DFT-r2SCAN run on ScHfRu2 (Fm-3m) finished: NN Hf–Ru separation = 2.78 Å, NN Sc–Ru separation = 2.78 Å